Simulation summary

Calculations on an H atom (neighbours Zn at 1.66 Å (which has 3 O), Zn at 1.75 Å (3 O); nearest O at 2.79 and 2.95 Å) at interstitial H (charge -1; as H on metal; nearest metals Zn at 1.7 Å, Zn at 1.8 Å, Ga at 3.3 Å, In at 3.5 Å and In at 3.6 Å) in amorphous InGaZnO4 of low density (5.24 g/cm³) with LAK on r2SCAN geometries (remark: such values missed their lab check, which had only other elements; a learned potential made the glass; usually not the lowest form at this charge; includes a lasting rearrangement of the glass) yield a quadrupole coupling C_Q of ²H of 0.083 MHz and a field-gradient asymmetry η of 0.01.